Al7Ta16NbO48 (No. 69)
functional: r2SCAN
ΔHf: -3.02 eV atom⁻¹

La2RuSi3 (No. 191)
functional: r2SCAN
ΔHf: -0.79 eV atom⁻¹

InSb2Se3S3 (No. 162)
functional: r2SCAN+rVV10
ΔHf: -0.30 eV atom⁻¹

Be3Ga4AlSi3BN12 (No. 7)
functional: HSE06
ΔHf: -1.01 eV atom⁻¹